Ru3PtAl4 (space group Pmmm) by PBEsol => formation energy -0.80 eV/atom